- SnPb2Si3C4Ge2 in P1: PET-OMat-S (machine-learned potential) polycrystalline shear wave velocity 2.346 km s⁻¹, Debye characteristic temperature from elastic data 299.8 K
- Pd5PtGe3 in Amm2: r²SCAN polycrystalline shear wave velocity 2.044 km s⁻¹, Debye characteristic temperature from elastic data 277.4 K
- Sc3NiPtCu3 in P-62c: PET-OMat-S (machine-learned potential) polycrystalline shear wave velocity 2.190 km s⁻¹, Debye characteristic temperature from elastic data 286.9 K
- Ca4Bi2AsPO12 in Cm: GGA-PBEsol polycrystalline shear wave velocity 2.496 km s⁻¹, Debye characteristic temperature from elastic data 342.3 K
- Mg8SiGe3 in Pm-3m: vdW-DF polycrystalline shear wave velocity 4.060 km s⁻¹, Debye characteristic temperature from elastic data 469.7 K
- MoGaO4 in I4_1md: GGA-PBEsol polycrystalline shear wave velocity 3.803 km s⁻¹, Debye characteristic temperature from elastic data 578.3 K
- Th4CuAg3As4O4 in I-42m: MACE-MPA-0 (machine-learned potential) polycrystalline shear wave velocity 2.368 km s⁻¹, Debye characteristic temperature from elastic data 301.1 K
- W2Fe3P in P6_3/mmc: GGA-PBEsol polycrystalline shear wave velocity 2.876 km s⁻¹, Debye characteristic temperature from elastic data 423.3 K
- Na4Ag2I5Cl in C2/m: GGA-PBEsol polycrystalline shear wave velocity 1.354 km s⁻¹, Debye characteristic temperature from elastic data 146.1 K
- FrCs3H4O4 in P1: PET-MAD-S 1.6 (machine-learned potential) polycrystalline shear wave velocity 1.557 km s⁻¹, Debye characteristic temperature from elastic data 193.6 K
- Sr4Ag2Cu2BiAs3 in Imm2: PET-OMat-S (machine-learned potential) polycrystalline shear wave velocity 2.101 km s⁻¹, Debye characteristic temperature from elastic data 235.5 K
- Ag4SnSiS2Te4 in Cm: PET-OMAD-S (machine-learned potential) polycrystalline shear wave velocity 1.398 km s⁻¹, Debye characteristic temperature from elastic data 155.9 K
- Li4Tl2ICl5 in I-42m: MACE-MPA-0 (machine-learned potential) polycrystalline shear wave velocity 1.172 km s⁻¹, Debye characteristic temperature from elastic data 131.6 K
- In6Ga6As11P in Amm2: HSE polycrystalline shear wave velocity 2.356 km s⁻¹, Debye characteristic temperature from elastic data 262.0 K
- NbMo2N3 in P6_322: GGA-PBEsol polycrystalline shear wave velocity 4.941 km s⁻¹, Debye characteristic temperature from elastic data 756.6 K
- Y4Pt4GaSn5 in P1: PET-MAD-S 1.6 (machine-learned potential) polycrystalline shear wave velocity 2.005 km s⁻¹, Debye characteristic temperature from elastic data 239.4 K
- Fe2Pt2Cu3Ni3 in Pm: MACE-MPA-0 (machine-learned potential) polycrystalline shear wave velocity 2.505 km s⁻¹, Debye characteristic temperature from elastic data 357.2 K
- Hf2ZrCoNi2Al3 in Amm2: SevenNet-0 (machine-learned potential) polycrystalline shear wave velocity 1.298 km s⁻¹, Debye characteristic temperature from elastic data 175.7 K
- TaNb3N4O4 in Cm: MACE-MPA-0 (machine-learned potential) polycrystalline shear wave velocity 3.159 km s⁻¹, Debye characteristic temperature from elastic data 439.0 K
- AgCo4MnTe5Se3 in Cm: MACE-MPA-0 (machine-learned potential) polycrystalline shear wave velocity 1.930 km s⁻¹, Debye characteristic temperature from elastic data 232.0 K
- CaCo4In6 in I-42m: GGA-PBEsol polycrystalline shear wave velocity 2.211 km s⁻¹, Debye characteristic temperature from elastic data 276.4 K
- YPt2Ni3 in P6/mmm: r²SCAN polycrystalline shear wave velocity 2.551 km s⁻¹, Debye characteristic temperature from elastic data 341.8 K
- antimony oxysulfide in Cmc2_1: GGA-PBEsol polycrystalline shear wave velocity 1.807 km s⁻¹, Debye characteristic temperature from elastic data 219.7 K
- Mo3MnAl2C2 in P3m1: GGA-PBEsol polycrystalline shear wave velocity 4.151 km s⁻¹, Debye characteristic temperature from elastic data 591.6 K
- ScAg3Zn8 in P3m1: PET-OMat-S (machine-learned potential) polycrystalline shear wave velocity 1.934 km s⁻¹, Debye characteristic temperature from elastic data 256.1 K
- Ni2Fe2CoPd2 in Pm: EAM (force field) polycrystalline shear wave velocity 2.331 km s⁻¹, Debye characteristic temperature from elastic data 337.1 K
- HfTi2O in Cmmm: GGA-PBEsol polycrystalline shear wave velocity 3.433 km s⁻¹, Debye characteristic temperature from elastic data 468.6 K
- CaMg2ZnN in P4/mmm: HSE polycrystalline shear wave velocity 3.641 km s⁻¹, Debye characteristic temperature from elastic data 457.2 K
- W3SiGe5 in C2: PET-OMAD-S (machine-learned potential) polycrystalline shear wave velocity 3.091 km s⁻¹, Debye characteristic temperature from elastic data 417.9 K
- Mg4Zr4Pd3Pt5 in Cm: SevenNet-l3i5 (machine-learned potential) polycrystalline shear wave velocity 1.631 km s⁻¹, Debye characteristic temperature from elastic data 208.4 K
- Ta2IrRu5Si4 in I4/mmm: MACE-MPA-0 (machine-learned potential) polycrystalline shear wave velocity 2.853 km s⁻¹, Debye characteristic temperature from elastic data 398.0 K
- LaIr2SiGe in I2_12_12_1: PET-MAD-S 1.6 (machine-learned potential) polycrystalline shear wave velocity 2.155 km s⁻¹, Debye characteristic temperature from elastic data 273.7 K